ZrTi2C3 (P-3m1) | r2SCAN meta-GGA | G 178 GPa | modulus of elasticity in tension 431 GPa
Sc5As3 (Pnma) | r2SCAN meta-GGA | G 50 GPa | modulus of elasticity in tension 126 GPa
Li6Mg5Ni14Cu4Bi16 (R-3m) | r²SCAN+rVV10 | G 33 GPa | modulus of elasticity in tension 85 GPa
Li6Hg3Al4SiS14 (P3) | r2SCAN meta-GGA | G 20 GPa | modulus of elasticity in tension 53 GPa
NiZnAs (F-43m) | r2SCAN meta-GGA | G 30 GPa | modulus of elasticity in tension 82 GPa
YLF (Ia-3d) | r2SCAN meta-GGA | G 27 GPa | modulus of elasticity in tension 72 GPa; vs experiment: LiYF4 (I41/a): shear modulus = 32 GPa; LiYF4 (tetragonal, I41/a): Young's modulus = 75 GPa (single crystal, 300 K)
Zn3N2 (P-3m1) | r2SCAN meta-GGA | G 29 GPa | modulus of elasticity in tension 80 GPa
Pt4Au7Cd (P3m1) | r2SCAN meta-GGA | G 38 GPa | modulus of elasticity in tension 105 GPa